Q: What does DFT (r2SCAN) give for La₃Ag₂Al₉ [Immm]?
A: The La 5d orbital occupancy per atom is 2.4, the mean energy of the filled lanthanum 5d states measured from the Fermi level is -2.17 eV, the La 4f orbital occupancy per atom is 0.1, the mean energy of the filled lanthanum 4f states measured from the Fermi level is -1.73 eV, the Ag 4d orbital occupancy per atom is 9.7 and the mean energy of the filled silver 4d states measured from the Fermi level is -5.73 eV.

Q: What does DFT (r2SCAN) give for CrV₄Se₈ [F-43m]?
A: The Cr 3d orbital occupancy per atom is 4.7, the mean energy of the filled chromium 3d states measured from the Fermi level is -1.93 eV, the V 3d orbital occupancy per atom is 3.7, the mean energy of the filled vanadium 3d states measured from the Fermi level is -2.22 eV, the Se 4p orbital occupancy per atom is 4.5 and the mean energy of the filled selenium 4p states measured from the Fermi level is -3.28 eV.

Task: estimate the DFT (r2SCAN) result for NaInSnF₆ [P4₂nm].
Answer: Sn 5p orbital occupancy per atom 0.7, occupied Sn 5p band center relative to the valence band maximum -4.42 eV, F 2p orbital occupancy per atom 5.6 and occupied F 2p band center relative to the valence band maximum -3.80 eV

Task: estimate the r2SCAN+rVV10 result for C₉H₇FeO₄ [P-1].
Answer: O 2p orbital occupancy per atom 4.4 and occupied O 2p band center relative to the valence band maximum -5.40 eV

Q: What does DFT (r2SCAN) give for KFeNpN₃ [P-1]?
A: The K 3p orbital occupancy per atom is 6.0, the occupied K 3p band center relative to the valence band maximum is -14.60 eV, the Fe 3d orbital occupancy per atom is 6.3, the occupied Fe 3d band center relative to the valence band maximum is -3.23 eV, the Np 6d orbital occupancy per atom is 1.8 and the occupied Np 6d band center relative to the valence band maximum is -3.58 eV.

Task: estimate the DFT (r2SCAN) result for LaAu₁₀Zn₂ [Fmmm].
Answer: Zn 3d orbital occupancy per atom 10 and mean energy of the filled zinc 3d states measured from the Fermi level -7.80 eV

Q: What does DFT (r2SCAN) give for TlCoMnSe₃ [P2₁/m]?
A: The Tl 6s orbital occupancy per atom is 1.9, the mean energy of the filled thallium 6s states measured from the Fermi level is -5.22 eV, the Tl 6p orbital occupancy per atom is 1.0, the Co 3d orbital occupancy per atom is 7.5, the mean energy of the filled cobalt 3d states measured from the Fermi level is -2.63 eV and the Mn 3d orbital occupancy per atom is 5.3.

Task: estimate the DFT (r2SCAN) result for leonardsenite (MgAlF₅·2H₂O).
Answer: F 2p orbital occupancy per atom 5.7 and occupied F 2p band center relative to the valence band maximum -2.82 eV

Q: What does DFT (r2SCAN) give for ScMg2Au2 [Pmmn]?
A: The Sc 3d orbital occupancy per atom is 2.0, the mean energy of the filled scandium 3d states measured from the Fermi level is -2.17 eV, the Au 5d orbital occupancy per atom is 9.7 and the mean energy of the filled gold 5d states measured from the Fermi level is -5.17 eV.

Q: What does DFT (r2SCAN) give for Eu₂GaO₃F [P4/nmm]?
A: The Ga 4p orbital occupancy per atom is 0.7, the mean energy of the filled gallium 4p states measured from the Fermi level is -7.36 eV, the O 2p orbital occupancy per atom is 4.9, the mean energy of the filled oxygen 2p states measured from the Fermi level is -5.73 eV, the F 2p orbital occupancy per atom is 5.6 and the mean energy of the filled fluorine 2p states measured from the Fermi level is -7.80 eV.

Task: estimate the DFT (r2SCAN) result for Sc₂IrGe [P2₁/m].
Answer: Sc 3d orbital occupancy per atom 1.8, mean energy of the filled scandium 3d states measured from the Fermi level -2.06 eV, Ir 5d orbital occupancy per atom 8.1, mean energy of the filled iridium 5d states measured from the Fermi level -2.63 eV, Ge 4s orbital occupancy per atom 1.5 and mean energy of the filled germanium 4s states measured from the Fermi level -8.82 eV

Task: estimate the r2SCAN+rVV10 result for SbNS₂Cl₈ [P2₁/c].
Answer: Sb 5s orbital occupancy per atom 1.3, occupied Sb 5s band center relative to the valence band maximum -10.31 eV, Sb 5p orbital occupancy per atom 1.4, occupied Sb 5p band center relative to the valence band maximum -4.12 eV, N 2p orbital occupancy per atom 3.2 and occupied N 2p band center relative to the valence band maximum -4.45 eV

Task: estimate the DFT (r2SCAN) result for Ba₃ZnPtO₆ [R-3c].
Answer: Ba 5p orbital occupancy per atom 5.8, occupied Ba 5p band center relative to the valence band maximum -11.42 eV, Zn 3d orbital occupancy per atom 10, occupied Zn 3d band center relative to the valence band maximum -5.23 eV, Pt 5d orbital occupancy per atom 7.7 and occupied Pt 5d band center relative to the valence band maximum -3.57 eV

Task: estimate the DFT (r2SCAN) result for Zr2Zn2Ga [P4/mbm].
Answer: Ga 4p orbital occupancy per atom 3.0 and mean energy of the filled gallium 4p states measured from the Fermi level -2.88 eV

Q: What does DFT (r2SCAN) give for ScMnRhPd [F-43m]?
A: The Sc 3d orbital occupancy per atom is 1.8, the mean energy of the filled scandium 3d states measured from the Fermi level is -2.90 eV, the Mn 3d orbital occupancy per atom is 5.4, the mean energy of the filled manganese 3d states measured from the Fermi level is -3.32 eV, the Rh 4d orbital occupancy per atom is 8.5 and the mean energy of the filled rhodium 4d states measured from the Fermi level is -2.70 eV.

Q: What does r2SCAN+rVV10 give for K₂Sc₂US₆ [C2/m]?
A: The K 3p orbital occupancy per atom is 6.0, the occupied K 3p band center relative to the valence band maximum is -14.09 eV, the Sc 3d orbital occupancy per atom is 1.6, the U 6d orbital occupancy per atom is 2.4, the U 5f orbital occupancy per atom is 2.9 and the occupied U 5f band center relative to the valence band maximum is -0.74 eV.